Computed values

Calculations on an AB-type thermal ALD process (A = TiCl₄, B = SiH₂I₂) for TiSi₂ on Si-terminated TiSi₂(111) in the C54 structure (doses: 10 Pa for 2 s then 100 Pa for 10 s, with 5 s purges) with a mean-field microkinetic model on rev-vdW-DF2 (worse than guessing on published processes) (remark: this model missed its lab check; saturation is unsure, as dense layers rebuild the surface; no growth of TiSi2; that may be false, as this functional puts deposition too far uphill) yield a net Si atom uptake per ALD cycle at 100 °C of 0.00 atoms/nm², a net Ti atom uptake per ALD cycle at 100 °C of 0.00 atoms/nm², a net Si atom uptake per ALD cycle at 200 °C of 0.0057 atoms/nm², a net Ti atom uptake per ALD cycle at 200 °C of 0.00 atoms/nm², a net Si atom uptake per ALD cycle at 300 °C of 0.0076 atoms/nm² and a net Ti atom uptake per ALD cycle at 300 °C of 0.00 atoms/nm².
Calculations on W(C₆H₆)₂/Si₃H₈ thermal ALD of WSi₂ (W(C₆H₆)₂ dosed first) on Si-terminated t-WSi₂(112) (t = tetragonal) (doses: 10 Pa for 2 s then 100 Pa for 10 s, with 5 s purges) with a mean-field microkinetic model on RPBE//rev-vdW-DF2 (worse than guessing on published processes) (remark: this model missed its lab check; the model has no sink for the precursor's carbon, so any that stays limits growth; saturation is unsure, as dense layers rebuild the surface; no growth of WSi2, with solid C favoured; that may be false, as this functional puts deposition too far uphill; not yet steady) yield a net Si atom uptake per ALD cycle at 400 °C of 0.012 atoms/nm² and a net W atom uptake per ALD cycle at 400 °C of 0.0062 atoms/nm².
Calculations on thermal ALD of TaSi₂ on Si-terminated TaSi₂(101̄2) using TaBr₅, SiH₄ and H₂ in sequence (doses: 10 Pa for 2 s then 100 Pa for 10 s then 100 Pa for 10 s, with 5 s purges) with a mean-field microkinetic model on rev-vdW-DF2 (worse than guessing on published processes) (remark: this model missed its lab check; some by-products' volatility is assumed; saturation is unsure, as dense layers rebuild the surface; no growth of TaSi2; that may be false, as this functional puts deposition too far uphill) yield a net Si atom uptake per ALD cycle at 100 °C of 0.00 atoms/nm² and a net Ta atom uptake per ALD cycle at 100 °C of 0.00 atoms/nm².